According to ωB97M-V//ωB97X-D3(BJ), the gas-phase dissociative ionization e⁻ + SiH2(SMe2) → SiH2 + Me2S⁺ + 2 e⁻ (remark: not checked against measurements) has a thermodynamic threshold energy at 0 K of 9.66 eV.
At the ωB97M-V//ωB97X-D3(BJ) level, ion-pair production in the gas phase (e + RuO₂F → RuOF⁺ + O⁻ + e) (remark: not checked against measurements; unsure, as CCSD(T) disagrees) shows a thermodynamic threshold energy at 0 K of 11.94 eV.
According to B2GP-PLYP-D3(BJ)//ωB97X-D3(BJ), the gas-phase dissociative ionization e⁻ + AlCl2(OPh) → AlCl(OPh) + Cl⁺ + 2 e⁻ (remark: not checked against measurements) has a thermodynamic threshold energy at 0 K of 17.83 eV.
At the ωB97M-V//ωB97X-D3(BJ) level, the dissociative attachment process e + Hf(SiCl₃)Cl₃ → Cl⁻ + Hf(SiCl₃)Cl₂ in the gas phase (remark: not checked against measurements) shows a thermodynamic threshold energy at 0 K of 1.85 eV.
At the ωB97M-V//ωB97X-D3(BJ) level, the gas-phase electron-impact dissociative ionization W(CO)₅ + e⁻ → CO⁺ + W(CO)₄ + 2e⁻ (remark: not checked against measurements) shows a thermodynamic threshold energy at 0 K of 16.04 eV.
At the B2GP-PLYP-D3(BJ)//ωB97X-D3(BJ) level, the gas-phase dissociative ionization e⁻ + BMe2(CH2tBu) → BMe(CH2tBu) + CH3⁺ + 2 e⁻ (remark: not checked against measurements) shows a thermodynamic threshold energy at 0 K of 13.97 eV.
According to CCSD(T)//ωB97X-D3(BJ), ion-pair production in the gas phase (e + MoCl₂(CO) → MoCl(CO)⁺ + Cl⁻ + e) (remark: not checked against measurements; a ground state's spin is unsure) has a thermodynamic threshold energy at 0 K of 8.01 eV.
At the ωB97M-V//ωB97X-D3(BJ) level, the gas-phase ion-pair formation e⁻ + Ru(CO)2(PMe3) → Ru(CO)(PMe3)⁻ + CO⁺ + e⁻ (remark: not checked against measurements) shows a thermodynamic threshold energy at 0 K of 15.57 eV.
At the ωB97M-V//ωB97X-D3(BJ) level, the gas-phase dissociative electron attachment e⁻ + SiCp → Si⁻ + Cp (remark: not checked against measurements) shows a thermodynamic threshold energy at 0 K of 1.80 eV.
According to ωB97M-V//ωB97X-D3(BJ), TaF₂⁺ formation from gas-phase TaHF₂ (e⁻ + TaHF₂ → TaF₂⁺ + H + 2e⁻) (remark: not checked against measurements; a ground state's spin is unsure) has a thermodynamic threshold energy at 0 K of 11.23 eV.
According to ωB97M-V//ωB97X-D3(BJ), the gas-phase ion-pair formation e⁻ + HfF4(NMe3) → HfF3(NMe3)⁺ + F⁻ + e⁻ (remark: not checked against measurements) has a thermodynamic threshold energy at 0 K of 9.05 eV.
According to B2GP-PLYP-D3(BJ)//ωB97X-D3(BJ), the gas-phase dissociative electron attachment e⁻ + n-Si4H10 → Si2H5⁻ + Si2H5 (parent molecule: tetrasilane) (remark: not checked against measurements) has a thermodynamic threshold energy at 0 K of 1.44 eV.
At the r²SCAN-D4//ωB97X-D3(BJ) level, the gas-phase ion-pair formation e⁻ + SiCl3(dmae) → SiCl2(dmae)⁺ + Cl⁻ + e⁻ (dmae: 2-dimethylaminoethoxo) (remark: not checked against measurements) shows a thermodynamic threshold energy at 0 K of 5.78 eV.
At the ωB97M-V//ωB97X-D3(BJ) level, the gas-phase ion-pair dissociation e⁻ + HC₃N → NCCC⁻ + H⁺ + e⁻ (parent molecule: cyanoacetylene) (remark: not checked against measurements) shows a thermodynamic threshold energy at 0 K of 14.87 eV.
At the PBE0-D3(BJ)//ωB97X-D3(BJ) level, the gas-phase dissociative ionization e⁻ + COBr2 → CBr2 + O⁺ + 2 e⁻ (remark: not checked against measurements) shows a thermodynamic threshold energy at 0 K of 21.16 eV.
According to r²SCAN-D4//ωB97X-D3(BJ), the F-loss channel forming SnCl₃⁻ in DEA to gaseous SnFCl₃ (remark: not checked against measurements) has a thermodynamic threshold energy at 0 K of 0.55 eV.
At the CCSD(T)//ωB97X-D3(BJ) level, the gas-phase dissociative electron attachment e⁻ + GeHMe2 → GeHMe + CH3⁻ (remark: not checked against measurements) shows a thermodynamic threshold energy at 0 K of 2.06 eV.
According to ωB97M-V//ωB97X-D3(BJ), the gas-phase dissociative ionization e⁻ + C2H6 → C2H5 + H⁺ + 2 e⁻ (parent molecule: ethane) has a thermodynamic threshold energy at 0 K of 17.72 eV.
At the CCSD(T)//ωB97X-D3(BJ) level, the gas-phase dissociative ionization e⁻ + nBuOH → CH3CH2CH2CHOH⁺ + H + 2 e⁻ (parent molecule: 1-butanol) shows a thermodynamic threshold energy at 0 K of 10.50 eV.
According to PBE0-D3(BJ)//ωB97X-D3(BJ), the gas-phase dissociative ionization e⁻ + ScCl2(OiPr) → ScCl2 + OiPr⁺ (rearranged) + 2 e⁻ (remark: not checked against measurements) has a thermodynamic threshold energy at 0 K of 10.73 eV.
According to CCSD(T)//ωB97X-D3(BJ), Ga(OH)₂⁺ formation from gas-phase GaCl(OH)₂ (e⁻ + GaCl(OH)₂ → Ga(OH)₂⁺ + Cl + 2e⁻) (remark: not checked against measurements) has a thermodynamic threshold energy at 0 K of 12.09 eV.
At the r²SCAN-D4//ωB97X-D3(BJ) level, the gas-phase dissociative ionization e⁻ + SnEtCl2 → SnCl2 + C2H5⁺ + 2 e⁻ (remark: not checked against measurements) shows a thermodynamic threshold energy at 0 K of 9.10 eV.
At the CCSD(T)//ωB97X-D3(BJ) level, the gas-phase dissociative electron attachment e⁻ + AlH(NEtMe2) → Al(NEtMe2) + H⁻ (remark: not checked against measurements) shows a thermodynamic threshold energy at 0 K of 2.43 eV.
At the B2GP-PLYP-D3(BJ)//ωB97X-D3(BJ) level, the gas-phase electron-impact dissociative ionization In(OH) + e⁻ → In⁺ + OH + 2e⁻ (remark: not checked against measurements) shows a thermodynamic threshold energy at 0 K of 9.77 eV.
At the PBE0-D3(BJ)//ωB97X-D3(BJ) level, gas-phase dissociative ionisation to a cation made up of loosely bound fragments (GaH₃(CO) + e⁻ → GaH₃⁺ + CO + 2e⁻) (remark: not checked against measurements) shows a thermodynamic threshold energy at 0 K of 10.45 eV.
At the r²SCAN-D4//ωB97X-D3(BJ) level, the gas-phase dissociative electron attachment e⁻ + Ir(MeCp)(C2H4)2 → Ir(MeCp)(C2H4)⁻ + C2H4 (remark: not checked against measurements) shows a thermodynamic threshold energy at 0 K of 1.31 eV.
According to PBE0-D3(BJ)//ωB97X-D3(BJ), the gas-phase dissociative ionization e⁻ + SiMe2(OtBu) → SiMe(OtBu) + CH3⁺ + 2 e⁻ (remark: not checked against measurements) has a thermodynamic threshold energy at 0 K of 12.34 eV.
According to PBE0-D3(BJ)//ωB97X-D3(BJ), the gas-phase ion-pair formation e⁻ + SnMe3(CH2SiMe3) → SnMe3⁻ + CH2SiMe3⁺ (rearranged) + e⁻ (remark: not checked against measurements) has a thermodynamic threshold energy at 0 K of 7.85 eV.
According to ωB97M-V//ωB97X-D3(BJ), the gas-phase dissociative ionization e⁻ + Si(nPr)F2 → SiF2 + nPr⁺ (rearranged) + 2 e⁻ (remark: not checked against measurements) has a thermodynamic threshold energy at 0 K of 8.55 eV.
According to B2GP-PLYP-D3(BJ)//ωB97X-D3(BJ), the gas-phase dissociative electron attachment e⁻ + FeCpMe(CO) → FeCp(CO)⁻ + CH3 (remark: not checked against measurements) has a thermodynamic threshold energy at 0 K of 1.30 eV.
According to r²SCAN-D4//ωB97X-D3(BJ), the gas-phase reaction e + CFClI₂ → CFI₂ + Cl⁺ + 2e has a thermodynamic threshold energy at 0 K of 15.97 eV.
At the r²SCAN-D4//ωB97X-D3(BJ) level, the gas-phase reaction e + Al(SiH₃)Cl₂ → Al(SiH₃)Cl + Cl⁺ + 2e (remark: not checked against measurements) shows a thermodynamic threshold energy at 0 K of 17.94 eV.